PBE run on Zn₄GeSiO₈ (space group I4̄, #82) finished: mh* (harmonic average over directions) = 2.802 mₑ
PBE run on TaSi3C2Ge2 (space group P3m1) finished: volume per atom = 15 Å3/atom
MACE-MPA-0 (machine-learned potential) run on PdNiGeSi (space group Pmc21) finished: formation energy per atom = -0.4 eV per atom
PBE run on ordered Cd₀.₅Hg₀.₅S (space group P4̄m2, #115), -2.25% isotropic strain within the (001) plane finished: volume per atom = 26 Å3/atom